DFT results

We ran DFT-PBEsol on orthorhombic Be1 Br2 Cl1 Rb1 (space group Cmc21) and found that its atomic volume is 30 Å³ per atom. When orthorhombic Ge4 Lu2 Mn3 Ni1 (space group C222) is calculated with DFT (r2SCAN) (remark: doubtful), the transverse acoustic velocity vT in polycrystalline form is 2.424 km/s and the Debye temperature from elastic constants is 312.5 K. When rhombohedral Bi2 Ge1 Sn1 Te5 (space group R3m) is calculated with rVV10, the atomic volume is 35 Å³ per atom. When trigonal Be1 Cd2 Te3 (space group P3m1) ((0001) plane strained biaxially by +1.2%) is calculated with GLLB-SC, the calculated band gap Eg is 1.9 eV. When tetragonal Ba2 Hf1 S2 Se2 (space group I4/mmm) (+2.4% biaxial strain in (001), no Poisson relaxation) is calculated with SG4, the lowest optical phonon frequency at Γ (imaginary shown as negative) is 46.31 1/cm. When monoclinic Cr1 Na1 S4 Ti1 (space group Cm) (under 5 GPa) is calculated with DFT-PBEsol, the maximum atom-resolved spin moment is 2.481 Bohr magnetons. When orthorhombic Ba1 Mg1 Sc1 (space group Imma) is calculated with hybrid DFT (HSE06) (remark: doubtful: it includes the strain energy of another functional's geometry), the ΔHf is 0.1 eV atom⁻¹. We ran BEEF-vdW on tetragonal Al1 Mg4 Zn1 (space group I422) and found that its DOS near EF (about ±0.2 eV) is 0.402 states/eV per atom.